{"compound": "GaP", "system": "germanium interstitial migration, path: the lowest for long-range travel, charge +2", "method": "DFT-HSE06", "remark": "not checked against measurements", "barrier height for migration [eV]": 1.32}
{"compound": "NbB₂", "space_group": "No. 191", "system": "vacancy-assisted bismuth migration, occupying the Nb lattice site, associated with a missing Nb atom", "method": "optB86b-vdW on r2SCAN geometries", "remark": "not checked against measurements; activation energies built on it missed their lab check", "migration barrier within the (001) plane [eV]": 5.75, "upper bound on the migration barrier for three-dimensional diffusion [eV]": 7.68, "highest saddle-point energy for solute jumps, relative to the most stable solute–vacancy pair [eV]": 2.04}
{"compound": "NbC", "space_group": "Fm-3m", "system": "Si migration by the interstitial mechanism", "method": "DFT-r2SCAN", "remark": "not checked against measurements", "barrier to long-range 3D migration [eV]": 3.04, "formation energy of the highest transition state for Si migration, referenced to bulk Si [eV]": 9.08}
{"compound": "diffusion of the pair of substitutional Zn and a vacancy on Si sites in bulk MnP-type NiSi", "method": "DFT-r2SCAN", "remark": "not checked against measurements", "migration energy (E_m) [eV]": 1.37}
{"compound": "diffusion of the interstitial H in bulk C54 TiSi2", "method": "r2SCAN+rVV10", "remark": "the same calculation in r2SCAN missed its lab check", "migration energy (E_m) [eV]": 0.40}
{"compound": "diffusion of the pair of substitutional C and a vacancy on N sites along the Σ13 (510)[001] symmetric tilt grain boundary in rock-salt TiN", "method": "DFT-PBEsol", "remark": "not checked against measurements", "migration barrier E_m, [001] direction [eV]": 2.63, "migration barrier E_m, [15̄0] direction [eV]": 4.03, "migration barrier along the easiest direction, referenced to bulk [eV]": -1.79, "migration barrier in the easiest direction minus the bulk's, plus the segregation energy [eV]": -1.95}
{"compound": "diffusion of the O interstitial or interstitialcy along the (11-21) twin boundary in WC-type TaN", "method": "RPBE", "remark": "not checked against measurements", "migration barrier E_m, [11̄00] direction [eV]": 2.81, "migration barrier E_m, [112̄6̄] direction [eV]": 2.81, "migration barrier along the easiest direction, referenced to bulk [eV]": -0.95, "migration barrier in the easiest direction minus the bulk's, plus the segregation energy [eV]": -2.29}
{"compound": "Ti2AlN", "space_group": "P63/mmc", "system": "Ga migration by the vacancy mechanism, on Al's site, paired with a vacancy of Al", "method": "PBEsol on r2SCAN geometries", "remark": "not checked against measurements; activation energies built on it missed their lab check", "migration barrier within the (001) plane [eV]": 0.76, "highest saddle-point energy for solute jumps, relative to the most stable solute–vacancy pair [eV]": 0.67}
{"compound": "MoC", "space_group": "No. 187", "system": "vacancy-assisted cadmium migration, occupying the Mo lattice site, associated with a missing Mo atom", "method": "RPBE on r2SCAN geometries", "remark": "not checked against measurements; activation energies built on it missed their lab check", "migration barrier within the (001) plane [eV]": 3.67, "upper bound on the migration barrier for three-dimensional diffusion [eV]": 3.67, "highest saddle-point energy for solute jumps, relative to the most stable solute–vacancy pair [eV]": 2.07}
{"compound": "W₂C", "space_group": "No. 162", "system": "vacancy-assisted vanadium migration, occupying the W lattice site, associated with a missing W atom", "method": "optB86b-vdW on r2SCAN geometries", "remark": "not checked against measurements; activation energies built on it missed their lab check", "activation energy for migration in the [001] direction [eV]": 2.52, "upper bound on the migration barrier for three-dimensional diffusion [eV]": 2.70, "highest saddle-point energy for solute jumps, relative to the most stable solute–vacancy pair [eV]": 2.19}
{"compound": "IrO₂", "space_group": "No. 136", "system": "platinum interstitial migration", "method": "optB86b-vdW on r2SCAN geometries", "remark": "not checked against measurements; a structure wasn't relaxed in its final electronic state", "activation energy for migration in the [001] direction [eV]": 0.37, "barrier to long-range 3D migration [eV]": 2.00, "formation energy of the highest transition state for Pt migration, referenced to bulk Pt [eV]": 6.55}
{"compound": "Ni₂Si", "space_group": "No. 62", "system": "vacancy-assisted osmium migration, replacing nickel, paired with a nickel vacancy, b the shortest and c the longest axis", "method": "RPBE on r2SCAN geometries", "remark": "not checked against measurements; activation energies built on it missed their lab check", "activation energy for migration in the [010] direction [eV]": 1.57, "upper bound on the migration barrier within the (100) plane [eV]": 2.30, "upper bound on the migration barrier for three-dimensional diffusion [eV]": 2.61, "highest saddle-point energy for solute jumps, relative to the most stable solute–vacancy pair [eV]": 1.57}
{"compound": "HfN", "space_group": "No. 225", "system": "vacancy-assisted osmium migration, occupying the N lattice site, associated with a missing N atom", "method": "PBEsol on r2SCAN geometries", "remark": "not checked against measurements; activation energies built on it missed their lab check", "barrier to long-range 3D migration [eV]": 3.22, "highest saddle-point energy for solute jumps, relative to the most stable solute–vacancy pair [eV]": 2.16}
{"compound": "V₂AlC", "space_group": "No. 194", "system": "silver interstitial migration", "method": "PBEsol on r2SCAN geometries", "remark": "not checked against measurements", "migration barrier within the (001) plane [eV]": 0.31, "upper bound on the migration barrier for three-dimensional diffusion [eV]": 7.76, "formation energy of the highest transition state for Ag migration, referenced to bulk Ag [eV]": 4.03}
{"compound": "NiSi₂", "space_group": "No. 225", "system": "gold interstitial migration", "method": "RPBE on r2SCAN geometries", "remark": "not checked against measurements", "barrier to long-range 3D migration [eV]": 1.62, "formation energy of the highest transition state for Au migration, referenced to bulk Au [eV]": 4.76}
{"compound": "TiC", "space_group": "No. 225", "system": "vacancy-assisted lanthanum migration, occupying the Ti lattice site, associated with a missing Ti atom", "method": "PBEsol on r2SCAN geometries", "remark": "not checked against measurements; a lower path may be missing; activation energies built on it missed their lab check", "barrier to long-range 3D migration [eV]": 5.35}